α-cristobalite SiO2(101) with 4.9 single silanols per nm², reaction O-Hf(NEt2)3* + NH3 → O-Hf(NH2)(NEt2)2* + HNEt2 (co-reactant's ligand exchange; following O-H* + Hf(NEt2)4 → O-Hf(NEt2)3* + HNEt2; the grafted Hf is bonded to one O and one OH of the surface), 1.63 nm² cell by transition-state theory on r²SCAN+rVV10 (remark: this method missed its lab check on barriers; a higher saddle may lie on the way; a lower path may exist) -> log₁₀ of the first-order rate constant for reaction from the adsorbed state, in s⁻¹, at 300 °C 3.4, log₁₀ of the first-order rate constant for reaction from the adsorbed state, in s⁻¹, at 400 °C 4.8
tetragonal (P42/nmc) ZrO2 with Ca on 3.12% of the cation sites, compensating vacancies on 1.56% of the O sites and uncompensated vacancies on 1.56% of the O sites, stress-free, one quasi-random Zr31CaO62 cell by r²SCAN+rVV10 (remark: not checked against measurements) -> short lattice constant of the pseudocubic cell 5.087 Å, intermediate edge length of the pseudocubic cell 5.090 Å, longest edge of the pseudocubic cell 5.184 Å
pristine (111) facet of Cu, ordered monolayer of the carboxylic acid C19H38O2 (R-COOH → RCOO* + ½ H2, R = octadecyl) by BEEF-vdW on rev-vdW-DF2 geometries (remark: this kind of calculation missed its lab check) -> energetically most favorable coverage on a per-molecule basis (out of 3.64, 4.55 and 5.21) 5.21 molecules/nm²
diamond cubic Si (space group Fd-3m), interstitial Sc, charge 0, spin 3/2, about Td symmetry, nucleus: Si with 4 Si at 2.34 to 2.45 Å and 1 Sc at 2.79 Å, 2.79 Å from the atom with the most spin, mean of 6 alike by DD-PBE0 on HSE06 geometries (remark: the ground state is unsure; sensitive to the k-mesh) -> integrated spin magnetization in the atom's Voronoi volume 0.117 electrons
gas-phase dissociation GeMe2Br2 → GeMeBr2 + CH3 by PBE0-D3(BJ)//ωB97X-D3(BJ) (remark: not checked against measurements) -> energy required to break the bond at T = 0 K 3.19 eV
amorphous Si$_3$N$_4$ with 4.3×10¹⁴ cm⁻² NH$_2$ and 4.3×10¹⁴ cm⁻² NH, reaction N-H* + Ru(EtCp)(dmpd) → N-Ru(EtCp)* + Hdmpd (Ru(EtCp)(dmpd) = (2,4-dimethylpentadienyl)(ethylcyclopentadienyl)ruthenium) at a full inhibitor layer of acetylacetone (enol) (bound by Hacac + NH2* → C5H7O2* + NH3; 3.4 per nm²), 1.16 nm² supercell by HSE06-D3(BJ)//r²SCAN+rVV10 (remark: not checked against measurements; from a constrained structure, not a true saddle; its edge-sharing tetrahedra may be unusually reactive; one patch of a glass that a learned potential made; other bonds change too; the slab has a lower form) -> saddle-point energy relative to the isolated reactants 5.76 eV, transition-state energy relative to the adsorbed state 6.51 eV, ΔE$_{TS}$, inhibited minus uninhibited surface, each at its best site 5.52 eV
the product complex of the gas-phase ligand exchange TiF4 + Si2H6 → TiHF3 + SiH3SiH2F, singlet by ωB97X-D3(BJ) -> entropy relative to the separated reactants at 298 K and 1 bar -125.6 J/(mol K), Hirshfeld charge of the first reactant fragment -0.15 e
Cl substituting for Si at the (111) twin boundary in MnP-type NiSi, substituting on the most compressed Si site, one solute atom per 1.14 nm² by DFT (r2SCAN) (remark: not checked against measurements) -> E$_{seg}$ vs. substitutional solute in bulk NiSi (E$_{seg}$ < 0: segregation favored) -0.02 eV
the gas-phase dissociative ionization e⁻ + YOF → YO⁺ + F + 2 e⁻ by PBE0-D3(BJ)//ωB97X-D3(BJ) (remark: not checked against measurements) -> minimum energy thermochemically required for the reaction at 0 K 11.91 eV
gas-phase reaction In(thd) → In + thd, thd: 2,2,6,6-tetramethyl-3,5-heptanedionato by ωB97M(2)//PBE0-D3(BJ) (remark: not checked against measurements; spin-orbit coupling is treated only roughly) -> BDE_298 389.2 kJ mol⁻¹
substitutional C at the Ti site 1.1 Å below the Si/Ti-terminated Ti$_5$Si$_3$(0001) surface, C shifts off the site during geometry optimization by rev-vdW-DF2 (remark: this method missed its lab check on pure metals) -> energy cost of replacing one titanium atom by carbon, relative to gaseous CH$_4$ less 2 H$_2$ and to solid titanium 4.99 eV, solute segregation energy (zero at the corresponding site 3.8 Å deep, negative where this site is more stable) -0.02 eV
interstitial H in amorphous In-Ga-Zn-O with an In:Ga:Zn atomic ratio of 1:3:2, Δμ = 0 relative to ½H$_2$, E$_F$ = CBM, sample 3 with 168 atoms by HISS (remark: a learned potential made the glass; not checked against measurements) -> formation energy E^f[X^q] of the lowest-energy site, q = +1 -0.63 eV, most-stable-site formation energy (charge -1, only hydridic H counted at -1) 0.28 eV, lowest formation energy over all sites for a hydroxyl next to two trapped electrons at charge -1 -0.11 eV